Simulation summary

Crystal & Theory & Remark & Adsorption energy relative to the free atom (negative = bound) [eV] \\
\hline
single Co adatom on Cu(100) with Al in a quarter of its top layer & GGA-PBEsol & the same calculation in r2SCAN+rVV10 missed its lab check on metal adatoms; the added element's arrangement is assumed & -3.874 \\
Mo adatom on bare ZrN(100) & rev-vdW-DF2 & the same calculation in r2SCAN+rVV10 missed its lab check on metal adatoms; the program warned about an electronic state & -3.436 \\